MACE-MPA-0 (machine-learned potential) run on WMoRu6 in P-6m2 finished: mean atomic volume = 14.5 A^3/atom